First-principles data

1. scission of SiH3CH3* into CH3* and SiH3* on Si-terminated MoSi2 (112) in its tetragonal form, precovered with 6.5 Br atoms per nm², 1.24 nm² cell: rev-vdW-DF2 (remark: the layer has a lower arrangement that the search missed; the surface itself rearranges; the layer rearranges into a higher form than its reference, and a lower one may exist) C-Si distance in the transition state (breaking bond) 2.12 Å, magnitude of the transition state's imaginary frequency (rigid slab) 87 cm-1, net Bader charge on the adsorbate in the transition state -0.33 e, zero-point correction to the forward barrier -0.04 eV